## ordered Hf₂TiSi₀.₅Ge₀.₅O₈ (space group No. 47)
r2SCAN results
calculated bandgap: 1.89 eV

## PtZrS₂Se₂ (space group No. 6), free-standing 2D crystal, 4 layers
r2SCAN+D3(BJ) results
calculated bandgap: 0.42 eV

## LaYO₃ (lanthanum yttrium oxide) (space group No. 156), (112̄0) slab, 7.6 Å film
PBEsol results
calculated bandgap: 2.93 eV

## rhombohedral bismuth selenide (space group No. 166)
r2SCAN+D3(BJ) results
calculated bandgap: 0.41 eV
experimental value: band gap = 0.27 eV (tetradymite, 298 K)

## ZrSiGeO₆ (space group No. 3)
B3LYP results
calculated bandgap: 6.36 eV

## TiGa₃ intermetallic (space group No. 221), (111) slab, 4.5 Å film
LDA results
calculated bandgap: 0.00 eV
experimental value: bulk TiGa3 (tetragonal, I4/mmm): band gap = 0 eV (a metal, no gap)

## Mg3P2 (space group P-3m1), (11-20) surface, 6.2 Å film
HSE06@PBE results
calculated bandgap: 1.33 eV
experimental value: bulk Mg3P2 (Ia-3): band gap = 1.6 eV (approximate value)

## Fe (iron) (space group No. 225), (111) slab, 11.8 Å film
WC results
remark: doubtful
calculated bandgap: 0.00 eV
experimental value: bulk Fe (Im-3m): band gap = 0 eV (a metal, no gap)